First-principles data

| Crystal | Space group | Case | Functional | Remark | Result |
|---|---|---|---|---|---|
| Nb-W-Mo compound NbWMo | C2/m, #12 | (110) surface plane, 7.8 Å thick | r²SCAN+SOC | - | mean density of states in a window of roughly ±0.2 eV centred on E$_F$ 0.819 states/eV per atom |
| PtTe2 | P-3m1 | B substituting for Pt, 1 in 18 | DFT-PBEsol | - | substitution energy E$_{sub}$ 3.11 eV |
| Ba-Ru-In compound BaRuIn$_3$ | R-3m, #166 | - | DFT-r2SCAN | - | a 7.334 Å; c lattice constant 8.981 Å |
| wurtzite-derived zinc silicon nitride | - | In-on-Zn substitution (InZn), site fraction 1/8 | OFR2 | doubtful: it includes the strain energy of another functional's geometry | substitution energy E$_{sub}$ 2.84 eV |
| AgGa2AsSe2 | I-4m2 | - | DFT-PBEsol | - | bulk modulus 62 GPa |
| rubidium silver mercury selenide RbAgHgSe$_2$ | C2/m, #12 | (010) surface plane, 6.6 Å thick | HSEsol | - | ionization potential (IP) 4.84 eV |
| Mn2Fe2Ni3 | Imm2 | - | DFT-PBEsol | doubtful | magnetic moment 0.22 μ_B/atom |
| cadmium manganese bromide CdMn$_2$Br$_6$ | - | Se-on-Br substitution (SeBr) in a sheet, site fraction 1/24 | GAM | - | ionization potential (IP) 5.94 eV |